DFT results

| crystal | space group | system | functional | remark | V/N [A^3/atom] |
|---|---|---|---|---|---|
| EuFe5 | P6/mmm | - | GGA-PBEsol | - | 14 |
| rhombohedral Cd2Pt2Mg3 | R-3m | - | HSE | - | 19 |
| rhombohedral AlCaSbS | R3m | - | r²SCAN | - | 31 |
| monoclinic PbNiK2O4 | P2/m | - | GGA-PBEsol | - | 14 |
| orthorhombic ZrAg3NaSe2S2 | Cmm2 | - | PET-MAD-S 1.6+D3(BJ) (machine-learned potential) | - | 26 |
| orthorhombic Ga5Sb2AsTe3 | Pmm2 | - | r²SCAN | - | 29 |
| trigonal Sn2YLaSb2O12 | P31m | - | PET-MAD-S 1.6 (machine-learned potential) | - | 14 |
| trigonal Sn3Pb3S4Se2 | P3m1 | uniaxially strained by -3% along [11-20] | r2SCAN+SOC | doubtful: the cells may differ in a second way, such as a distortion that only some of them made, so their differences needn't come from the stated change | 27 |
| orthorhombic ordered Al0.625Ga0.375N | C222 | - | PET-MAD-S 1.6 (machine-learned potential) | - | 9 |
| monoclinic Tl2LaAcTe3Se | C2/m | -1% isotropic strain within the (001) plane | r²SCAN | - | 38 |
| orthorhombic Al3CuIr4 | Pmmm | - | r²SCAN | - | 13 |
| rhombohedral RhCo2PdO6 | R3 | ordered R3 structure with 50% unlike-atom pairs | CHGNet 0.3.0 (machine-learned potential) | - | 11 |